{"compound": "normal O site near the interface of an amorphous Al2O3 film on amorphous InGaZnO4", "system": "3.2 Å into the amorphous Al2O3 from interface 1, total charge +1, reaction: O-H → H on another O, sought towards the channel's middle", "method": "DFT (r2SCAN)", "remark": "one path at one site in one model; the products have a lower arrangement; only H's modes are counted; not checked against measurements", "ZPE(TS) − ZPE(initial state), H isotope [eV]": -0.141, "forward-barrier shift from zero-point motion with deuterium [eV]": -0.099, "ZPVE correction to the reverse reaction barrier with H [eV]": -0.144, "zero-point vibrational energy correction to the reverse activation barrier, deuterium isotope [eV]": -0.102, "change in reaction energy due to zero-point energy, for hydrogen [eV]": 0.003, "reaction-energy shift from zero-point motion for ²H [eV]": 0.002}
{"compound": "β-silicon nitride", "system": "substitutional iridium impurity at the silicon site, total magnetic moment 0 μB for q = -3 and 1 μB for q = -4", "method": "DFT (r2SCAN)", "remark": "an unsure charge correction; such barriers missed their lab check, and real ones can be far lower", "classical electron capture barrier at charge -3 from the configuration coordinate diagram [eV]": 0.01, "E_b (Marcus), electron capture, q = -3 [eV]": 0.01, "Marcus barrier height for hole trapping at the defect with charge -4 [eV]": 1.61}
{"compound": "amorphous multicomponent oxide with In, Ga and Zn cations in a mole ratio of 2:1:3", "system": "36 Zn atoms, defect-free, melt-quenched sample 1", "method": "DFT (r2SCAN)", "remark": "not checked against measurements; a learned potential made the glass", "mean Zn 1s core-level binding-energy shift in the initial-state approximation for the 30 sites bonded to 4 O, with respect to the mean of all Zn sites [eV]": 0.00, "mean Zn 1s core-level binding-energy shift in the initial-state approximation for the 4 sites bonded to 5 O, with respect to the mean of all Zn sites [eV]": -0.51}
{"compound": "clean Cu(111)", "system": "O atom (bonded to C and Hf, and to Cu of the surface; one of 2 alike) of intact adsorbed Hf(OMe)4, 1.14 nm⁻² coverage", "method": "RPBE ΔSCF on r2SCAN+rVV10 geometries", "remark": "not checked against measurements", "core-level O 1s binding-energy shift (relative to O bonded to C and Hf in gaseous Hf(OMe)4, after adding the adsorbate-free surface's work function) [eV]": -1.08}
{"compound": "antipolar Pbca-Hf0.5Zr0.5O2 with 6.25% of the host cations replaced by silicon", "system": "lattice-matched to the polar phase's (001) plane under +1% biaxial strain, own minimum-energy orientation, cation disorder from a single Hf15Zr15Si2O64 SQS", "method": "DFT (r2SCAN)", "remark": "not checked against measurements", "shortest pseudocubic lattice parameter [Å]": 4.953, "median of the three pseudocubic lattice parameters [Å]": 5.085, "longest cell edge in the pseudocubic setting [Å]": 5.373}
{"compound": "pristine monoclinic HfO2(-111)", "system": "etch step *HfBr + HBr(g) → *HfBr-Br + H (on 1 O) (HBr splitting its H-Br bond; once the site has reacted with 1 HBr), surface unit cell of 1.31 nm²", "method": "r2SCAN+rVV10", "remark": "not checked against measurements; other bonds change too; the product isn't quite the equation's", "reaction energy referenced to the separated reactants [eV]": -1.03}
{"compound": "a-Al2O3 with an OH site density of 7.2 sites/nm²", "system": "reaction O-[C6H15Si]* + MoCl5 → O-MoCl4* + [C6H15Si]Cl at a full inhibitor layer of butyl(dimethylamino)dimethylsilane (bound by SiMe2(nBu)(NMe2) + H* → SiC6H15* + C2H7N; 2.7 per nm²), 1.11 nm² surface unit cell", "method": "HSE06-D3(BJ)//r2SCAN+rVV10", "remark": "not checked against measurements; one patch of a glass that a learned potential made; the slab has a lower form", "final-state energy with products adsorbed, relative to reactants at infinite separation [eV]": -0.39}
{"compound": "reaction SiH3N(CH3)2* → N(CH3)2* + SiH3* on Si-terminated tetragonal MoSi2(112) precovered with 12.1 O per nm²", "system": "1.24 nm² surface supercell", "method": "harmonic transition-state theory on r2SCAN+rVV10//rev-vdW-DF2", "remark": "the same calculation in rev-vdW-DF2 missed its lab check on clean surfaces' barriers; the layer has a lower arrangement that the search missed; the surface itself rearranges; may include a further rebuilding of the surface; any barrier to entering the layer is left out; may be too fast, as any rise to the separated fragments isn't counted", "log₁₀ of the reaction probability per gas-surface collision at 300 °C, without blocking by the layer": -5.6}